Computed values

When In7GaP8 (F-43m) is calculated with r2SCAN+rVV10 and r2SCAN, the strongest IR peak position is 305 cm⁻¹, the band strength A of the most intense IR absorption is 5655 km/mol, the total integrated IR intensity is 6210 km/mol and the wavenumber of the highest-lying longitudinal polar phonon is 350 cm⁻¹.